First-principles data

## 2-atom Mn cluster on β-Si$_{3}$N$_{4}$(10-10) with 4.5 NH$_{2}$ and 4.5 NH per nm², unreacted with the surface
HSE06+D3(BJ)//r2SCAN+rVV10 results
remark: the same calculation in r2SCAN+rVV10 missed its lab check; may include a change of the surface itself
energy of the heaped or upright form less the flat-lying form: 0.26 eV

## mono-H-terminated Si(100)-(2×1) (one H bonded to each dimer atom), etch step (*Si)2SiI2 + I(g) → (*Si)SiI3 + *Si• (I• breaking the Si-Si back bond; once the site has reacted with 1 HI), 1.18 nm² cell
r2SCAN+rVV10 results
remark: without the halogen atom's spin-orbit coupling
zero-point correction to the adsorption energy before reaction: 0.01 eV

## indium zinc oxide (amorphous, 1 In per 2 Zn), H atom (neighbours Zn at 1.60 Å (which has 3 O), Zn at 1.73 Å (3 O), Zn at 2.19 Å (3 O); nearest O at 2.42 and 2.63 Å) at an O vacancy holding one H (charge -1; as H on metal; the missing O was bonded to 4 Zn; nearest metals Zn at 1.7 Å, Zn at 1.7 Å, Zn at 1.9 Å, Zn at 2.3 Å and Zn at 3.2 Å)
HSE06 on r2SCAN geometries results
remark: such values missed their lab check, which had only other elements; a learned potential made the glass; it may ionize in a larger cell; metals trap two of the electrons, and in HSE06 such forms are almost never as stable as charge +1
quadrupole coupling C_Q of ²H: 0.057 MHz
field-gradient asymmetry η: 0.79

## rutile titanium dioxide, Tc at the Ti position, charge +1, spin 1, about C2 symmetry, nucleus: Tc with 6 O at 1.85 to 2.04 Å, part of the defect and with the most spin
HSE06 results
remark: transition-metal guests' couplings missed their lab check; the orbital term is left out, and may be large
isotropic ⁹⁹Tc hyperfine coupling a: -331 MHz
axial ⁹⁹Tc hyperfine coupling b (A∥ = a + 2b): 65.5 MHz

## the reaction AlH(CH3)2* → Al(CH3)2* + H* on Al/Co-terminated CoAl(110) precovered with 6.6 CO per nm², 0.91 nm² cell
RPBE//rev-vdW-DF2 results
remark: this method puts whole depositions too far uphill
reaction energy (each species adsorbed separately): -0.62 eV

## the reaction Ru(cod)(CO)3* → Ru(CO)3* + cod* on Ru(0001) precovered with 7.5 CO per nm², 1.59 nm² cell, cod: 1,5-cyclooctadiene
harmonic transition-state theory on rev-vdW-DF2 results
remark: this method missed its lab check on clean surfaces' barriers; a ligand is bound by another atom than usual; only an estimate, as no saddle converged; may be too fast, as any rise to the separated fragments isn't counted
log10 of the forward rate constant in s⁻¹ (200 °C): -13.8
log10 of the forward rate constant in s⁻¹ (300 °C): -9.1
log10 of the forward rate constant in s⁻¹ (400 °C): -5.8

## H$_{3}$PO$_{4}$-mediated Si–N bond scission in the SiBN model cluster SiF$_{3}$-NHBH$_{2}$ in water, 3 further explicit waters, etchant at 1 mol/L, associative path
ωB97M-V/C-PCM//B3LYP-D4 results
remark: this method missed its lab check; in ωB97M-V/SMD it lies below a neighboring minimum, so is no barrier from that side
Gibbs energy of the third transition state relative to the separated reactants (Si-N breaks, 25 °C): 29.9 kJ/mol

## amorphous InGaZnO_x (In/Ga/Zn molar ratio 5/1/3), O atom (bonded to 2 In and 1 Ga; 3.24 Å from the defect) at an O vacancy with one H 3.0 Å away (charge -1; as H on metal; the missing O was bonded to 1 Ga and 2 Zn; the metals nearest to the vacant site are Ga at 1.6 Å, Zn at 1.7 Å, Zn at 2.0 Å, Zn at 3.0 Å and Zn at 3.2 Å)
HSE06 on r2SCAN geometries results
remark: such values missed their lab check; a learned potential made the glass; it may ionize in a larger cell; metals trap two of the electrons, and in HSE06 such forms are almost never as stable as charge +1; the sign means little, as η is near 1
quadrupole coupling C_Q of ¹⁷O: -4.66 MHz

## aluminum nitride, Ge at the Al position next to a N-site vacancy, charge -3, spin 1/2, about Cs symmetry, nucleus: N with 4 Al at 1.88 to 1.92 Å, 3.76 Å from the atom with the most spin, mean of 2 alike
HSE06 results
principal ¹⁴N hyperfine value (smallest in size): 9.55 MHz
principal ¹⁴N hyperfine value (middle in size): 9.63 MHz
principal ¹⁴N hyperfine value (largest in size): 14.5 MHz
core-polarization part of the isotropic ¹⁴N hyperfine coupling: -1.39 MHz

## amorphous InGaZnO$_{4}$ surface model (OH coverage = 6.9 nm⁻²), band of the O-H stretch of OH bonded to two Zn (one mode per cell) at the reacting site after the step O-H* + O-AlMe2* → (O)2AlMe* + CH4 (earlier: AlMe3 monomer binds at O-H and loses Me as CH4), 1.2 nm² cell
r2SCAN+rVV10 results
remark: such values missed their lab check in r2SCAN+rVV10; one small patch, and a learned potential made the glass; noisy force constants; the product may have lower forms
harmonic wavenumber: 3735 cm-1
anharmonic wavenumber (Morse estimate): 3545 cm-1
harmonic wavenumber with D in place of H: 2719 cm-1

## gallium zinc oxide (amorphous, 1 Ga per 5 Zn), Zn atom (bonded to 3 O at 1.82 to 1.96 Å), defect-free, quenched sample 7
HSE06 on r2SCAN geometries results
remark: such values missed their lab check; a learned potential made the glass
quadrupole coupling C_Q of ⁶⁷Zn: 55.7 MHz

## SiClN(CH$_{3}$)$_{2}$* → N(CH$_{3}$)$_{2}$* + SiCl* on Si/Ti-terminated Ti$_{5}$Si$_{3}$(0001)
rev-vdW-DF2 results
remark: not checked against measurements; the program warned about an electronic state
reaction energy (each species adsorbed separately): 0.22 eV

## BaF$_{2}$ (111) surface, reaction Ba* + 2 F* + 2 HCl(g) → Ba vacancy + BaCl2(g) + 2 HF(g) at a top Ba atom (originally bonded to 7 F), 1.48 nm² cell
ωB97M-V//r2SCAN+rVV10 results
remark: r2SCAN+rVV10 missed its lab check on which materials etch
overall reaction energy per atom removed: 5.64 eV

## HfZrO4 (Pc), S on O's site, polar orthorhombic phase, Hf and Zr in alternate (001) planes, charge +1, spin 1/2, on the O site with 2 Hf and 1 Zr at a mean 2.11 Å, about C1 symmetry, nucleus: O with 2 Hf at 2.05 to 2.26 Å and 1 Zr at 2.17 Å, 2.74 Å from the atom with the most spin
r2SCAN on HSE06 geometries results
remark: this charge is never the stable one; in a test radical the isotropic part was over 25% off the all-electron value
isotropic ¹⁷O hyperfine coupling a: -32.8 MHz
axial ¹⁷O hyperfine coupling b (A∥ = a + 2b): -18.8 MHz

## zinc blende silicon carbide, Pt at the C position, charge +2
r2SCAN + T-matrix results
remark: not checked against measurements; the defect's scattering is probably a little low; a charged defect's resonance can depend on the cell's size
lowest resonant phonon-scattering frequency (sharp or broad, from the scattering phase shifts): 2.7 THz

## (0001)-oriented wurtzite-phase ZnO, surface-hydroxylated to 5.6 bridging OH groups/nm², Si atom (in C6H16NSi; bonded to 2 H and N, and to O of the surface) of reacted SiH3(NiPr2) (split into C6H16NSi (on O) and H (on Zn)), coverage 0.92 per nm²
PBEsol ΔSCF on r2SCAN+rVV10 geometries results
remark: not checked against measurements; the slab has an unscreened polarization field; other products may be lower
core-level Si 2p3/2 binding-energy shift (relative to Si bonded to 3 H and N in gaseous SiH3(NiPr2)): -2.13 eV

## adsorbate-free Al(111), band of the skeletal bend at C bonded to Al and O (mixed with the skeletal bend at Al bonded to 9 Al and C; motion of the slab's own bonds; one mode per cell) at the reacting site after the step Mo(CO)6 → Mo(CO)5* + CO*, 1.1 nm² cell
PBEsol results
remark: not checked against measurements; the product may have lower forms
infrared intensity (per cell, field normal to the surface): 0.1 km/mol

## dinickel silicide (No. 62), vacancy-mediated Mo diffusion, on Ni's site, paired with a vacancy of Ni, axes b < a < c, rich limits set by the pure elements or spontaneous vacancies, ignoring other compounds
PBEsol on r2SCAN geometries results
remark: the same calculation in r2SCAN missed its lab check; diffusion in real samples may be far faster
activation energy of diffusion with equilibrium vacancies (Ni-rich): 2.92 eV
activation energy of diffusion with equilibrium vacancies (Si-rich): 1.98 eV

## surface reaction HCOOH(ads) → HCO(ads) + OH(ads) on CO-covered Mo(110) (7.1 CO per nm²), 1.12 nm² cell
harmonic transition-state theory on RPBE//rev-vdW-DF2 results
remark: the layer rearranges into a higher form than its reference, and a lower one may exist
log10 of the backward rate constant in s⁻¹ (300 °C, per site at unit coverages): 2.4

## Mg_5 on hydroxylated α-Al$_{2}$O$_{3}$(0001) (15.3 bridging OH nm⁻²), lowest form found, unreacted with the surface
r2SCAN+rVV10 results
remark: this method missed its lab check; may include a change of the surface itself
energy to detach one atom as an isolated adatom: 0.49 eV

## monolayer of MoS$_{2}$ with S replaced by Cl at 1.4 per nm², recoil ejection of MoCl from the surface, kick along the outward normal to the group MoCl as a whole with ligands that it shared with its neighbours, which has 5 Mo-S and 2 Cl-Mo bonds to the surface and whose Mo lies 1.77 Å below the highest atom, 1.40 nm² cell at 0 K, one trajectory after a recoil of 15.32 eV
r2SCAN molecular dynamics results
magnetic moment within the MoCl's atomic spheres (at 119.5 fs): 2.80 μB
magnetic moment within the MoCl's atomic spheres (at 145.48 fs): 3.61 μB
magnetic moment within the MoCl's atomic spheres (at 170.59 fs): 3.79 μB
magnetic moment within the MoCl's atomic spheres (at 203.83 fs): 3.82 μB
magnetic moment within the MoCl's atomic spheres (at 242.3 fs): 4.02 μB
magnetic moment within the MoCl's atomic spheres (at 289.01 fs): 3.84 μB

## Pt(CH3)3Cp adsorbed on Pt(111)
detailed balance with unit sticking on optB88-vdW//rev-vdW-DF2 results
remark: the same calculation in rev-vdW-DF2 missed its lab check on binding energies
log10 of the desorption rate constant in s⁻¹ (200 °C): 4.8
log10 of the desorption rate constant in s⁻¹ (300 °C): 7.1
log10 of the desorption rate constant in s⁻¹ (400 °C): 8.7

## amorphous InGaZnO_x (In/Ga/Zn molar ratio 3/1/1), In atom (bonded to 6 O at 2.13 to 2.22 Å), defect-free, quenched sample 7
r²SCAN results
remark: such values missed their lab check, which had only other elements; a learned potential made the glass
quadrupole coupling C_Q of ¹¹⁵In: -57 MHz
field-gradient asymmetry η: 0.84

## reaction Ti(N(CH3)2)3(Cp)* → Ti(cyclo[CCHCHCHCH])(N(CH3)2)3* + H* on Si-terminated C54-TiSi2(111) precovered with 2.8 (Cp) per nm², 1.82 nm² cell
rev-vdW-DF2 results
remark: this method missed its lab check on clean surfaces' barriers; the clean surface was searched harder than the layer; it binds differently on the clean surface
energy of the transition state less that on the clean surface, both relative to the gas: 1.25 eV